Simulation summary

HfCaO<sub>3</sub> (R-3, No. 148), temperature: 300 by Boltzmann equation in PET-MAD, on a structure that the potential relaxed and DFT didn't → average κ<sub>L</sub> at 300 K (MLIP, BTE) 9.43 W/m-K, largest principal value of the lattice thermal conductivity tensor at 300 K (machine learning interatomic potential, phonon BTE) 10.27 W/m-K, min. principal κ<sub>L</sub> (300 K, BTE, MLIP) 7.76 W/m-K, ratio of κ<sub>L</sub> along the most conductive direction to that along the least conductive at 300 K (Boltzmann transport, ML interatomic potential) 1.32, average isotopically pure lattice thermal conductivity at 300 K (BTE, machine-learning potential) 9.48 W/m-K, average fractional linewidth Γ/ω at T = 300 K from the phonon BTE with an ML potential 1.79 %